At the r2SCAN+rVV10 level, the reaction O-H* + Hf(NMe2)4 → O-Hf(NMe2)3* + HNMe2 (first ligand exchange) on monoclinic HfO₂(1̄11) bearing 2.3 terminal OH, 2.3 bridging OH and 2.3 H₂O per nm² (hydroxylated) (slab area 1.31 nm² per cell) shows a newly formed Hf–O bond distance in the final state of 2.01 angstrom.